According to PBEsol, Ti3WRu4 [Pmmm] has a bulk modulus of 255 GPa.

At the vdW-DF-cx level, Ba2AuCu [Fm-3m] shows a bulk modulus of 41 GPa.

At the HSE06 level, Mn3W3Si2 [R32] shows a bulk modulus of 289 GPa.

At the HSE06 level, Nb4CoIr3 [I4/mmm] shows a bulk modulus of 270 GPa.

At the PBEsol level, TiTa2W5 [I4/mmm] shows a bulk modulus of 265 GPa.

At the r2SCAN level, Cu2GaBS4 [I-4] shows a bulk modulus of 103 GPa.

At the LDA level, HfPdAgAl [F-43m] shows a bulk modulus of 165 GPa.

At the PBEsol level, ScAgCuMg [F-43m] shows a bulk modulus of 86 GPa.

According to SevenNet-l3i5 (machine-learned potential), Ba2SnPbO6 [Fm-3m] has a bulk modulus of 125 GPa.

At the PBEsol level, YLaCu [Cmcm] shows a bulk modulus of 47 GPa.

At the PBEsol level, LaAgGa2 [R-3m] shows a bulk modulus of 74 GPa.

According to PET-OMAD-S (machine-learned potential), Ga7NAs6 [I-4m2] has a bulk modulus of 73 GPa.

According to SevenNet-l3i5 (machine-learned potential), InGa2Zn [Pmmm] (remark: doubtful: it relaxed to a cell whose proportions differ from the given one's by over 8%) has a bulk modulus of 47 GPa.

According to MACE-MPA-0+D3(BJ) (machine-learned potential), CaH2CdO2Cl2 [P3m1] has a bulk modulus of 39 GPa.

At the HSE06 level, thallium(I) hexafluoroantimonate (TlSbF6) [R-3] shows a bulk modulus of 10 GPa.

According to PET-OMat-S (machine-learned potential), Cd2HgZnSe4 [Cm] has a bulk modulus of 46 GPa.